DFT results

AFQMC on cohesion (against r²SCAN+rVV10) gives RaTe3 in P-421m a correction by AFQMC to the cohesive energy of -0.14 eV per atom.
AFQMC on cohesion (against r²SCAN) predicts that MoB2O6 in C2 has a correction by AFQMC to the cohesive energy of -0.05 eV per atom.
AFQMC on cohesion (against r²SCAN) predicts that antifluorite beryllium carbide has a correction by AFQMC to the cohesive energy of -0.18 eV per atom.
AFQMC on cohesion (against r²SCAN+rVV10) predicts that NaLiMgS2 in P3m1 has a correction by AFQMC to the cohesive energy of -0.05 eV per atom.